Simulation summary

According to r²SCAN+rVV10, the reaction Al-N + H2 → Al-H + H-N of one molecule with one Al-N bond in amorphous Al3O3N (at one 1.97 Å bond picked as typical, with the attacked Al bonded to 3 O and 2 N, and the leaving N to 4 Al at angles of 88°, 98° and 124° to the bond, before the molecule comes) (remark: a learned potential made the glass) has a partial charge of the attacked aluminum from Bader analysis of 2.47 e and a partial charge (Bader) on the leaving N of -2.37 e.